{"compound": "MgZrAuAg", "space_group": "F-43m, #216", "system": "neutral Zr-on-Mg antisite, 32-atom supercell, referenced to the pure elements", "method": "OFR2", "remark": "doubtful: it includes the strain energy of another functional's geometry", "formation energy E_f [eV]": 0.96}
{"compound": "Cr2Ir9Ni", "space_group": "P4/mmm, #123", "system": "neutral Ni-on-Cr antisite, 48-atom supercell, referenced to the pure elements", "method": "GGA-PBEsol", "formation energy E_f [eV]": 1.17}
{"compound": "PtPdNi4", "space_group": "F-43m, #216", "system": "neutral H interstitial, 24-atom supercell, referenced to the pure elements", "method": "PET-OMat-S (machine-learned potential)", "formation energy E_f [eV]": 0.13}
{"compound": "In7AsSb6", "space_group": "R3m", "system": "neutral Sb vacancy (site 5 of 6), 42-atom cell, from the pure elements", "method": "SevenNet-0 (machine-learned potential)", "formation energy E_f [eV]": 1.42}
{"compound": "TiMoS2Te2", "space_group": "P-6m2, #187", "system": "neutral Te-on-Ti antisite, 24-atom supercell, referenced to the pure elements", "method": "rev-vdW-DF2", "formation energy E_f [eV]": 4.45}
{"compound": "ordered Hf0.2Zr0.8C", "space_group": "I4/mmm, #139", "system": "neutral Zr-on-Hf antisite, 50-atom supercell, referenced to the pure elements", "method": "PET-MAD-S 1.6 (machine-learned potential)", "formation energy E_f [eV]": 0.13}
{"compound": "Sc2NbB6", "space_group": "P6/mmm, #191", "system": "neutral Nb-on-Sc antisite, 27-atom supercell, referenced to the pure elements", "method": "GGA-PBEsol", "formation energy E_f [eV]": -0.19}
{"compound": "V2AgO6", "space_group": "P-1, #2", "system": "neutral vanadium-on-Ag antisite, 36-atom supercell, referenced to the pure elements", "method": "LDA", "remark": "doubtful: it includes the strain energy of another functional's geometry", "formation energy E_f [eV]": -6.96}
{"compound": "Mg2NiAl3", "space_group": "P6_3/mmc, #194", "system": "neutral missing Al atom, 36-atom supercell, referenced to the pure elements", "method": "BEEF-vdW", "remark": "doubtful: it includes the strain energy of another functional's geometry", "formation energy E_f [eV]": 0.87}
{"compound": "K2SiAs2", "space_group": "Ibam", "system": "neutral Si vacancy, 30-atom cell, from the pure elements", "method": "LDA", "remark": "doubtful: it includes the strain energy of another functional's geometry", "formation energy E_f [eV]": 2.93}
{"compound": "CoCrP2", "space_group": "Pmc21", "system": "neutral O interstitial, 32-atom cell, from the pure elements", "method": "GGA-PBEsol", "remark": "doubtful", "formation energy E_f [eV]": 1.65}
{"compound": "Mo2IrRh5", "space_group": "Amm2, #38", "system": "neutral Rh-on-Ir antisite, 32-atom supercell, referenced to the pure elements", "method": "GGA-PBEsol", "formation energy E_f [eV]": 0.15}
{"compound": "InGaNAs", "space_group": "Pmm2, #25", "system": "neutral missing In atom, 32-atom supercell, referenced to the pure elements", "method": "HSE06", "remark": "doubtful: it includes the strain energy of another functional's geometry", "formation energy E_f [eV]": 0.71}
{"compound": "BiSb5Te9", "space_group": "P3m1, #156", "system": "neutral Bi-on-Sb antisite (site 1 of 5), 45-atom supercell, referenced to the pure elements", "method": "optB88-vdW", "remark": "doubtful: it includes the strain energy of another functional's geometry", "formation energy E_f [eV]": -0.21}
{"compound": "Ti6Bi2N", "space_group": "P-3m1", "system": "neutral Bi interstitial, 27-atom cell, from the pure elements", "method": "MACE-MPA-0 (machine-learned potential)", "formation energy E_f [eV]": 3.62}
{"compound": "Ga6P4AsSb", "space_group": "Pm", "system": "neutral P-on-Ga antisite (site 1 of 6), 24-atom cell, from the pure elements", "method": "MACE-MPA-0 (machine-learned potential)", "formation energy E_f [eV]": 2.16}